[r2SCAN meta-GGA] NbAg (R-3m): mean atomic volume = 17.6 Å^3/atom
[PBE+D3(BJ)] Ta2Mo2O11 (R-3m), +0.75% uniaxial strain along [11-20]: calculated bandgap = 2.61 eV
[PBE+U] monoclinic FeVNa2O4 (C2, no. 5): formation energy = -2.07 eV per atom
[r2SCAN meta-GGA] Ti2SSe3, sheet: work function Φ = 5.46 eV
[DFT (PBE)] orthorhombic LaInO3 (Pnma), +2% biaxial strain in the (001) plane, other dimensions held: average nearest-neighbor distance = 2.254 angstrom, distance from indium to the closest atom in its first coordination shell = 2.204 angstrom, largest In–ligand distance in the first coordination shell = 2.265 angstrom
[DFT-LDA] monoclinic ordered W0.5Mo0.5O2 (Cm, no. 8) (remark: doubtful): effective mass of electrons = 0.61 m_0
[WC] LaPtSb (P-6m2): average DOS within approximately ±0.2 eV of the Fermi level = 0.446 states/eV per atom, mean Fermi velocity ⟨vF⟩ = 3.769 10⁵ m/s
[r2SCAN meta-GGA] monoclinic Ni2PdCoSi8 (Cm, no. 8), +1.6% biaxial strain in the (001) plane: unit-cell parameter a = 12.98 angstrom, cell parameter along the b axis = 3.888 angstrom, c = 6.612 angstrom, calculated density = 5.139 g/cc, average nearest-neighbor distance = 2.328 angstrom, distance from palladium to the closest atom in its first coordination shell = 2.435 angstrom